PZT 50/50 (space group R3m); PW91 (remark: doubtful: it includes the strain energy of another functional's geometry); total energy with respect to the Pmm2 structure 3.79 meV per atom
tantala (space group Pmmn); LAK (remark: doubtful: it includes the strain energy of another functional's geometry); total energy with respect to the Pmm2 structure -31.94 meV per atom
BaSrZr$_{2}$O$_{6}$ (barium strontium zirconium oxide) (space group P4/mmm); SevenNet-l3i5+D3(BJ) (machine-learned potential); total energy with respect to the Pmm2 structure 0.71 meV per atom